According to ωB97M-V//ωB97X-D3(BJ), the product complex of the gas-phase ligand exchange Ga(CH3)3 + Al(N(CH3)2)3 → Ga(N(CH3)2)(CH3)2 + Al(N(CH3)2)2(CH3) (multiplicity = 1) (remark: not checked against measurements) has a H<sub>rel</sub> (298 K, separated reactants as zero) of -196.8 kJ mol⁻¹.

At the DD-r2SCAN level, a substitutional N impurity at the O site (N<sub>O</sub>) in bixbyite yttrium oxide (μ<sub>tot</sub>(q = +2) = 1 μB, μ<sub>tot</sub>(q = +1) = 0 μB) (remark: one charge is never the lowest (negative U); the spin is unsure; the host also self-traps holes; such barriers missed their lab check, and real ones can be far lower) shows a classical hole capture barrier at charge +1 from the configuration coordinate diagram of 0.38 eV and a hole capture barrier from Marcus theory (initial charge state +1) of 0.38 eV.

At the HSE06 ΔSCF on r2SCAN+rVV10 geometries level, an N atom (bonded to 2 H and N, and to Si of the surface) of intact adsorbed N2H4 on α-cristobalite SiO2(101) with 4.9 F per nm² (coverage 0.61 per nm²) (remark: not checked against measurements) shows a N 1s core-electron binding energy shift (ΔCEBE) relative to N bound to 2 H and N in an isolated N<sub>2</sub>H<sub>4</sub> molecule of 2.07 eV.

According to optB86b-vdW on r2SCAN geometries, Rh diffusion by exchange with a vacancy in iridium monosilicide (IrSi) [Pnma] (starting pair Rh_Si–V_Si, lowest pair with Rh at Ir's site, cell axes with b < a < c) (remark: the same calculation in r2SCAN missed its lab check; an upper bound) has an extrinsic diffusion activation energy (fixed vacancy concentration) of 0.30 eV.

According to HSE06, interstitial H in a non-crystalline In-Ga-Mg mixed oxide (In:Ga:Mg = 1:1:1 by moles of metal) (sample-averaged) (remark: a learned potential made the glass; the activation energy is too high, to judge by measurements on In-Ga-Zn oxides) has a long-range E<sub>m</sub> from the lowest-energy site in the +1 charge state of 1.48 eV.

At the r2SCAN+rVV10 level, a polar o-phase (Pca21) Hf<sub>0.5</sub>Zr<sub>0.5</sub>O<sub>2</sub> (111) layer between two grounded Rh (111) contacts (6 cation planes thick, ordered alloy, fcc Rh strained to fit the film, abrupt single-domain model, polarization counted from cubic fluorite, with 1/2 H added for each outermost cation at its top interface, polarized away from the top interface) (remark: the same calculation in HSE06 missed its lab check) shows an electron injection barrier at the electrode from which the polarization points away of 2.17 eV, a Φ<sub>n</sub> (P pointing toward the interface) of 2.19 eV, a p-type SBH (polarization away from the interface) of 2.41 eV and a φ<sub>Bp</sub> at the interface where P points from the film into the electrode of 2.39 eV.

At the r2SCAN+rVV10 level, the reaction NH3 → NH2* + H* (dissociative adsorption) on bare W(110) (1.13 nm² cell) (remark: this method missed its lab check on barriers) shows an activation energy from the adsorbed state of 0.86 eV, a saddle-point energy relative to the separated reactants of -0.48 eV and a reverse activation energy of 1.82 eV.

At the rev-vdW-DF2 level, monolayer MoS<sub>2</sub> with an adsorbed Re_4 cluster (lowest-energy structure found, unreacted with the surface) (remark: the same calculation in r2SCAN+rVV10 missed its lab check; rests on an intact structure that is metastable against reacting with the surface) shows a ΔE per atom relative to bulk metal of 3.38 eV and an average binding energy per atom of the supported cluster, free-atom reference (positive = bound) of 4.70 eV.

At the HSE06 level, tetragonal (P42/nmc) Hf0.25Zr0.75O2 with Y on 6.25% of the cation sites and compensating vacancies on 1.56% of the O sites (stress-free, one quasi-random Zr23Hf7Y2O63 cell) (remark: not checked against measurements) shows a one third of the trace of the optical dielectric tensor of 4.61.

According to r²SCAN, sodium chloride (NaCl) [Fm-3m] (under [111] uniaxial tensile stress) has a minimum eigenvalue of the acoustic tensor at 17.5% tensile strain of 4.6 GPa.

At the r²SCAN level, the C-O pair (C off-centre on a vacant Ni site and O off-centre on a vacant Ni site) in NiAl [Pm-3m] (CsCl type structure, 108-site supercell) (remark: not checked against measurements; the lone C has another site of nearly the same energy; may include binding to the vacancies beside the guests; the two sharing one site, which wasn't tried, may be lower; only an order of magnitude, with no vibrational entropy) shows a log₁₀ K<sub>eq</sub> for the pairing reaction X + Y ⇌ XY at 100 °C (dilute limit, concentrations normalized per host atom) of 18.0 and a log₁₀ K<sub>eq</sub> for the pairing reaction X + Y ⇌ XY at 400 °C (dilute limit, concentrations normalized per host atom) of 9.8.

According to ωB97M-V/SMD//B3LYP-D4 with 12 explicit outer waters, the reaction of [Cr(H<sub>2</sub>O)<sub>6</sub>]³⁺ with C<sub>2</sub>H<sub>7</sub>NO in water to yield [Cr(C<sub>2</sub>H<sub>8</sub>NO)(OH)(H<sub>2</sub>O)<sub>4</sub>]³⁺ and H<sub>2</sub>O (ligand, in any protonation state: ethanolamine) (remark: this method missed its lab check; the method's mean absolute error on like measurements is 2.5 log units) has a log K for binding at 25 °C of 3.8 and a ΔG° of reaction at 25 °C of -21.9 kJ mol⁻¹.

According to RPBE//rev-vdW-DF2, CH<sub>3</sub>CH(CH<sub>3</sub>)OH adsorbed on the (111) face of iridium already covered with 1.9 cyclopentadienyl ligands per square nanometer (simulation cell of 1.61 nm² in the surface plane) (remark: the same calculation in rev-vdW-DF2 missed its lab check on clean surfaces; the layer has a lower arrangement that the search missed) has an E<sub>ad</sub> (negative = bound) of 0.37 eV.

According to r2SCAN on r2SCAN+rVV10 geometries, one N2 molecule in amorphous phase of ZrSiO<sub>4</sub> (remark: not checked against measurements; a learned potential made the glass) has a solution energy at the most stable site (relative to the free gas, negative if bound, median of 5 cells) of 0.50 eV.

At the HSE06-D3(BJ)//r2SCAN+rVV10 level, the etch step (*Si)(*SiH)2SiH + H2O(g) + H2O(g) → (*SiH)2SiH(OH) + *SiH + H2O(g) (H2O breaking the Si-Si back bond, with a second H2O as the proton's relay) on Si(110) surface with each topmost Si atom bonded to one H atom (periodic slab with a lateral area of 1.25 nm²) (remark: r2SCAN+rVV10 missed its lab check on barriers; a higher saddle may lie on the way; a lower path may exist; the saddle covers only a later part of the step) shows an activation energy from the adsorbed state of 1.78 eV and a relative TS energy (separated reactants = 0) of 1.28 eV.

According to PBEsol on HSE06 geometries, a substitutional Ru impurity at the Ge site (Ru<sub>Ge</sub>) in rutile germanium dioxide [P4<sub>2</sub>/mnm] (charge 0, spin 1, about D2h symmetry, nucleus: Ge with 6 O at 1.88 to 1.91 Å, 3.44 Å from the atom with the most spin, mean of 4 alike) (remark: the isotropic part lacks core polarization) has an isotropic ⁷³Ge hyperfine constant of 1.49 MHz and a ⁷³Ge axial hyperfine parameter b (defined by A∥ = a + 2b) of -0.03 MHz.

At the r²SCAN level, the Y-vacancy pair (Y<sub>Al</sub>–V<sub>O</sub>) in sapphire (alumina) (total magnetization (μB): 0 for q = +2, 1 for q = +1, metastable minimum for q = +1) shows a mass-weighted displacement ΔQ between charge states +2 and +1 of 1.63 amu^½ Å and a largest shift in atomic position between the relaxed +2 and +1 charge states of 0.20 Å.

At the ωB97M-V//ωB97X-D3(BJ) level, the gas-phase dissociation CoCp(CO)(thf) → CoCp(thf) + CO (thf: tetrahydrofuran) (remark: not checked against measurements; a ground state's spin is unsure) shows a bond dissociation energy (BDE) at 0 K of 1.19 eV.

At the rev-vdW-DF2 level, an ordered monolayer of the phosphonic acid C10H6F17O3P (R-PO(OH)2 → RPO3H* + H*, R = 1H,1H,2H,2H-perfluorodecyl, H* on a surface anion) on bare MgO(100) (remark: not checked against measurements; a small difference, which magnifies errors; at one density or more, protons moved, so the layer isn't quite the equation's product; at one density or more, the molecules pull a cation off the surface, and may etch it) shows an energy change per molecule added on taking the packing density from 3.25 to 3.79 per nm² (negative if energy is released) of -4.4 eV.

At the HSE06 level, Li on Ga's site next to interstitial H in wurtzite GaN [P63mc] (in its lowest form at each charge) (remark: not checked against measurements) shows a ΔE<sub>f</sub> (q = 0) at a hydrostatic volume change ΔV/V<sub>0</sub> = -1.5% of 88 meV, a ΔE<sub>f</sub> (q = 0) at a hydrostatic volume change ΔV/V<sub>0</sub> = +1.5% of -96 meV, a formation enthalpy change of the defect in charge state 0 with -2% equibiaxial strain in the (001) plane of 131 meV, a formation enthalpy change of the defect in charge state 0 with +2% equibiaxial strain in the (001) plane of -201 meV, a ΔE<sub>form</sub> (-1% strain, uniaxial stress ∥ [100], q = 0, most stable orientation) of 10 meV and a ΔE<sub>form</sub> (+1% strain, uniaxial stress ∥ [100], q = 0, most stable orientation) of -53 meV.

According to HSE06, interstitial H near the Ge(111)/GeO<sub>2</sub> interface (on the a-GeO<sub>2</sub> side, 2.2 Å from interface 1, bonds to O: 1 at charge +1, 1 at charge -1) (remark: one site in one model) has a net spin magnetic moment in charge state +1 of 0.00 μ_B, a closest-neighbor bond length of the H atom, to O, charge state +1 of 1.022 Å and an atomic charge of H in the intrinsic atomic orbital basis, charge state +1 of 0.39 e.

At the binary-encounter-Bethe (BEB) theory on G0W0 levels//ωB97X-D3(BJ) level, gaseous Ta(SiH3)Cl4 (name: tetrachloro(silyl)tantalum) (remark: not checked against measurements) shows an electron-impact TICS at 10 eV of 0.0530 Å², an electron-impact TICS at 12 eV of 0.470 Å², an electron-impact TICS at 15 eV of 3.39 Å², an electron-impact TICS at 20 eV of 9.34 Å², an electron-impact TICS at 30 eV of 16.8 Å² and an electron-impact TICS at 50 eV of 22.1 Å².

At the rev-vdW-DF2 level, the reaction 5 MoOCl4(g) + 8 SiH3N(CH3)2(g) → Mo5Si3(s) + 5 SiCl4(g) + 3 CH3NCH2(g) + 5 HCN(g) + 5 CO(g) + 26 H2(g) (remark: this method missed its lab check, putting depositions too far uphill) shows an electronic contribution to the reaction energy of 10.71 eV, a Gibbs free energy of reaction at 200 °C and 1 bar partial pressure of each gas of -11.80 eV, a Gibbs free energy of reaction at 300 °C and 1 bar partial pressure of each gas of -15.62 eV and a Gibbs free energy of reaction at 400 °C and 1 bar partial pressure of each gas of -19.48 eV.

According to HSE06, P on Ge's site next to a vacancy of Ge in diamond-cubic Ge [Fd-3m] (at the measured lattice, charge -2, spin 1/2, about Cs symmetry, nucleus: Ge with 4 Ge at 2.46 to 2.53 Å, 2.53 Å from the atom with the most spin, mean of 2 alike) (remark: probably depends on the cell's size; sensitive to the k-mesh) has an integrated spin magnetization in the atom's Voronoi volume of 0.070 electrons, a s-projected spin magnetization within the atom's PAW sphere of 0.008 electrons, a p-orbital spin population in the atom's PAW sphere of 0.032 electrons and an integrated d spin density inside the atomic PAW sphere of 0.002 electrons.